Simulation summary

Within HSE12, In4Al4Se3S5 in Pm (remark: doubtful: it includes the strain energy of another functional's geometry) is found to have a mixing energy relative to InAlS2 and InAlSe2 in the Pnma structure of 12.28 meV/atom. InAlSeS in Pnma was studied in LAK (remark: doubtful: it includes the strain energy of another functional's geometry), where its mixing energy relative to InAlS2 and InAlSe2 in the Pnma structure equals -9.635 meV/atom.